{"formula": "BaAl2TiO6 (barium aluminum titanium oxide)", "sg": "R32, no. 155", "xc": "QSGW", "computed band gap [eV]": 4.21}
{"formula": "Ni2Ir2GeSi", "sg": "P4/mmm, no. 123", "xc": "PBEsol", "density [g/cm³]": 11.92, "mean distance to the nearest neighbour [Å]": 2.370, "lattice constant a [Å]": 3.927, "lattice constant c [Å]": 10.88, "mean distance from the Ir site to its 10 nearest neighbours [Å]": 2.648}
{"formula": "intermetallic Co3AgAl4", "sg": "P4/mmm, no. 123", "case": "pressure: 3 GPa", "xc": "HSE06", "volume [Å³ per atom]": 12.2}
{"formula": "NbVTi2O8", "sg": "C222", "xc": "LAK", "remark": "doubtful: it includes the strain energy of another functional's geometry", "formation energy [eV per atom]": -3.08}
{"formula": "intermetallic FeCo2Pt4Ni", "sg": "P2/m, no. 10", "xc": "vdW-DF2", "magnetic moment [μB per atom]": 1.03}
{"formula": "NdSiO", "sg": "C2/m, no. 12", "xc": "SevenNet-0 (machine-learned potential)", "remark": "not the ground state", "formation energy [eV per atom]": -2.05}
{"formula": "intermetallic FeCoIn", "sg": "I4mm, no. 107", "xc": "r2SCAN", "elastic constant C12 [GPa]": 113.9, "elastic constant C13 [GPa]": 96.65, "elastic constant C33 [GPa]": 160.4, "elastic constant C44 [GPa]": 80.92, "largest spin moment on one atom [μB]": 2.956, "orbital moment of the most magnetic element [μB]": 0.077}
{"formula": "Cs2RbAgF6", "sg": "Fm-3m", "case": "on the lattice of Cs2RbCuF6", "xc": "vdW-DF-cx", "remark": "doubtful: a missing or small moment may come from starting with too little spin, or none", "density of states within about 0.2 eV of the Fermi level [states/eV per atom]": 0.897}